Calculated properties

When Y5AsS4 (space group Immm, no. 71) is calculated with DFT (r2SCAN), the S 3p-band center vs. EF (occupied states) is -5.52 eV.
We ran r2SCAN+rVV10 on InYbTlTe3 (space group Cmcm, no. 63) and found that its Te 5p-band center vs. EF (occupied states) is -3.17 eV.
When Bi3SeS3 (space group P21/m, no. 11) is calculated with r2SCAN+rVV10, the S 3p-band center vs. EF (occupied states) is -3.60 eV.
We ran DFT (r2SCAN) on Y4SiAsSe2 (space group P2/m) and found that its As 4p-band center vs. EF (occupied states) is -3.12 eV, its occupation n_4p per Se atom is 4.7 and its Se 4p-band center vs. EF (occupied states) is -4.61 eV.
When In5Sn2Bi4 (space group P2/m) is calculated with r2SCAN+rVV10, the Sn 5p-band center vs. EF (occupied states) is -2.58 eV, the occupation n_6s per Bi atom is 1.8, the Bi 6s-band center vs. EF (occupied states) is -10.73 eV, the occupation n_6p per Bi atom is 3.0 and the Bi 6p-band center vs. EF (occupied states) is -2.82 eV.
When BiScYSe (space group R3m, no. 160) is calculated with r2SCAN+rVV10, the Bi 6p-band center vs. EF (occupied states) is -2.30 eV, the occupation n_4p per Se atom is 4.7 and the Se 4p-band center vs. EF (occupied states) is -4.85 eV.
We ran DFT (r2SCAN) on Y6Ge2SbS3 (space group C2/m, no. 12) and found that its Sb 5s-band center vs. EF (occupied states) is -9.74 eV, its occupation n_5p per Sb atom is 3.8, its Sb 5p-band center vs. EF (occupied states) is -2.69 eV, its occupation n_3p per S atom is 4.7 and its S 3p-band center vs. EF (occupied states) is -4.82 eV.
When La2SbTe (space group Pmmn) is calculated with r2SCAN+rVV10, the Sb 5p-band center vs. EF (occupied states) is -2.44 eV, the occupation n_5s per Te atom is 1.6, the Te 5s-band center vs. EF (occupied states) is -12.14 eV, the occupation n_5p per Te atom is 4.4 and the Te 5p-band center vs. EF (occupied states) is -3.90 eV.
When TaNb2Se4S2 (space group Cm) is calculated with r2SCAN+rVV10, the S 3p-band center vs. EF (occupied states) is -3.38 eV.
We ran r2SCAN+rVV10 on PuCoBaSe3 (space group Cmcm, no. 63) and found that its Pu 5f-band center vs. EF (occupied states) is -0.83 eV, its occupation n_4p per Se atom is 4.8 and its Se 4p-band center vs. EF (occupied states) is -3.44 eV.
When La4Sb3Te (space group P2/c, no. 13) is calculated with r2SCAN+rVV10, the Sb 5p-band center vs. EF (occupied states) is -2.27 eV, the occupation n_5s per Te atom is 1.6, the Te 5s-band center vs. EF (occupied states) is -11.94 eV, the occupation n_5p per Te atom is 4.5 and the Te 5p-band center vs. EF (occupied states) is -3.69 eV.
We ran DFT (r2SCAN) on VNbSi2As2 (space group P4mm, no. 99) and found that its As 4s-band center vs. EF (occupied states) is -11.44 eV, its occupation n_4p per As atom is 3.4 and its As 4p-band center vs. EF (occupied states) is -3.82 eV.
When La4SnAsTe2 (space group P2/m) is calculated with r2SCAN+rVV10, the Sn 5p-band center vs. EF (occupied states) is -1.30 eV, the occupation n_4s per As atom is 1.5, the As 4s-band center vs. EF (occupied states) is -10.47 eV, the occupation n_4p per As atom is 3.8, the As 4p-band center vs. EF (occupied states) is -2.47 eV and the occupation n_5s per Te atom is 1.6.
When SnIn4MnSe8 (space group R3m, no. 160) is calculated with r2SCAN+rVV10, the Sn 5s-band center vs. EF (occupied states) is -6.25 eV, the occupation n_5p per Sn atom is 1.8, the occupation n_4p per Se atom is 4.6 and the Se 4p-band center vs. EF (occupied states) is -3.39 eV.
When TlTi2C MAX phase is calculated with DFT (r2SCAN), the C 2p-band center vs. EF (occupied states) is -3.53 eV.
We ran r2SCAN+rVV10 on UMnRbS3 (space group Cmcm, no. 63) and found that its U 5f-band center vs. EF (occupied states) is -0.88 eV, its occupation n_3p per S atom is 4.7 and its S 3p-band center vs. EF (occupied states) is -3.95 eV.
When La6As3Se2S (space group C2/m, no. 12) is calculated with r2SCAN+rVV10, the As 4p-band center vs. EF (occupied states) is -2.58 eV, the occupation n_4p per Se atom is 4.5, the Se 4p-band center vs. EF (occupied states) is -4.27 eV, the occupation n_3p per S atom is 4.6 and the S 3p-band center vs. EF (occupied states) is -4.45 eV.
We ran DFT (r2SCAN) on Hf2Ta4Ge3C3 (space group C2/c) and found that its Ge 4p-band center vs. EF (occupied states) is -3.57 eV, its occupation n_2p per C atom is 3.3 and its C 2p-band center vs. EF (occupied states) is -4.84 eV.
When Bi4La5As (space group I4/mmm, no. 139) is calculated with r2SCAN+rVV10, the Bi 6p-band center vs. EF (occupied states) is -1.65 eV, the occupation n_4s per As atom is 1.6, the As 4s-band center vs. EF (occupied states) is -9.80 eV, the occupation n_4p per As atom is 3.9 and the As 4p-band center vs. EF (occupied states) is -1.82 eV.
We ran DFT (r2SCAN) on VHfBa2S6 (space group Fm-3m, no. 225) and found that its S 3p-band center vs. EF (occupied states) is -2.55 eV.
When BiIn3 (space group P4/mmm, no. 123) is calculated with r2SCAN+rVV10, the Bi 6p-band center vs. EF (occupied states) is -2.73 eV.
We ran r2SCAN+rVV10 on Y8Ge3BiTe4 (space group R-3m, no. 166) and found that its Bi 6s-band center vs. EF (occupied states) is -11.29 eV, its occupation n_6p per Bi atom is 3.8, its Bi 6p-band center vs. EF (occupied states) is -2.64 eV, its occupation n_5s per Te atom is 1.7, its Te 5s-band center vs. EF (occupied states) is -12.18 eV and its occupation n_5p per Te atom is 4.6.
When In2Ni3Te2 (space group R-3m, no. 166) is calculated with DFT (r2SCAN), the Te 5s-band center vs. EF (occupied states) is -12.11 eV, the occupation n_5p per Te atom is 4.2 and the Te 5p-band center vs. EF (occupied states) is -4.13 eV.
We ran r2SCAN+rVV10 on In2Cs2Cl5 (space group Imma, no. 74) and found that its Cl 3p-band center vs. EF (occupied states) is -4.63 eV.
When Zr4CTe5 (space group C2/m) is calculated with r2SCAN+rVV10, the Te 5p-band center vs. EF (occupied states) is -2.70 eV.
We ran r2SCAN+rVV10 on Bi2GaCa (space group P4/mmm, no. 123) and found that its Bi 6p-band center vs. EF (occupied states) is -2.75 eV.
When Au2InGeTe4 (space group I-4) is calculated with r2SCAN+rVV10, the Ge 4s-band center vs. EF (occupied states) is -8.55 eV, the occupation n_4p per Ge atom is 2.2, the occupation n_5s per Te atom is 1.8, the Te 5s-band center vs. EF (occupied states) is -12.17 eV, the occupation n_5p per Te atom is 4.3 and the Te 5p-band center vs. EF (occupied states) is -3.70 eV.
When AgEuRaS3 (space group C2/m, no. 12) is calculated with r2SCAN+rVV10, the S 3p-band center vs. EF (occupied states) is -2.13 eV.
We ran DFT (r2SCAN) on BiY6P3S2 (space group C2/m, no. 12) and found that its P 3p-band center vs. EF (occupied states) is -3.31 eV, its occupation n_3p per S atom is 4.8 and its S 3p-band center vs. EF (occupied states) is -4.87 eV.
We ran DFT (r2SCAN) on SnCr4Se8 (space group F-43m, no. 216) and found that its Se 4p-band center vs. EF (occupied states) is -2.70 eV.
When Y6GeC2S3 (space group C2/m, no. 12) is calculated with DFT (r2SCAN), the C 2p-band center vs. EF (occupied states) is -1.46 eV, the occupation n_3p per S atom is 4.7 and the S 3p-band center vs. EF (occupied states) is -4.13 eV.
We ran r2SCAN+U on Pu2NaCs3I9 (space group C2/m, no. 12) and found that its I 5p-band center vs. EF (occupied states) is -3.47 eV.